[DFT-r2SCAN] Ru2PtAl4 in I4/mmm, (110)-oriented surface: work function = 4.78 eV
[DFT-r2SCAN] Hf3O in Cmmm, (110)-oriented surface: work function = 3.57 eV
[r2SCAN+rVV10] Sr2HgBi in P4/mmm, (311)-oriented surface: work function = 2.83 eV
[r2SCAN+rVV10] Ti16N17 in P-1, (100) surface: work function = 3.30 eV
[DFT-r2SCAN] ScRh2Ga in Fm-3m, (110)-oriented surface: work function = 4.16 eV
[r2SCAN+rVV10] Ba4O3 in R-3m, (01-15)-oriented surface: work function = 2.62 eV
[DFT-PBEsol] NbMoN3 in Cmcm, (001)-oriented surface: work function = 3.00 eV
[DFT-r2SCAN] Ta3Co2PtAu in Cmmm, (100) surface: work function = 4.78 eV
[DFT-r2SCAN] IrBi2 in P21/c, (100) surface: work function = 4.44 eV
[DFT-r2SCAN] cubic SrVO3 in Pm-3m, (211)-oriented surface: work function = 3.77 eV
[r2SCAN+rVV10] NiIrSn2 in Pnnm, (101)-oriented surface, spin-restricted: work function = 4.47 eV
[DFT-r2SCAN] CuSbTe in P-3m1, (11-23) surface: work function = 4.84 eV
[DFT-r2SCAN] YAl2Ge2 in P-3m1, (01-13)-oriented surface: work function = 4.11 eV
[DFT-r2SCAN] YHf2Au7 in P4/nmm, (111)-oriented surface: work function = 4.30 eV
[DFT-r2SCAN] Cu6Si in R-3m, (11-20)-oriented surface: work function = 4.95 eV
[DFT-r2SCAN] Hf2SbN in P63/mmc, (10-11) surface: work function = 4.16 eV